Formula & System & Theory & Remark & log10 of the equilibrium fractional coverage by the intact molecule at 400 °C, ignoring reactions \\
\hline
W (110), bare & MoCl5 adsorbed on a full inhibitor layer of aniline (bound by aniline → C6H6N* + ½ H2; 2.0 per nm²), 1.48 nm² cell, gas at 10 Pa & transition-state theory on optB88-vdW//r²SCAN+rVV10 & not checked against measurements; with estimated vibrations & 0.0 \\
SiO2 (amorphous, dried, strained exposed Si, 1.4 free OH/nm²) & MoO2Cl2 adsorbed on a full inhibitor layer of butanethiol (bound by BuSH → C4H9S* + H*; 0.7 per nm²), 1.45 nm² cell, gas at 10 Pa & transition-state theory on ωB97M-V//r²SCAN+rVV10 & not checked against measurements; one patch of a glass that a learned potential made; the slab has a lower form; with estimated vibrations & -7.8 \\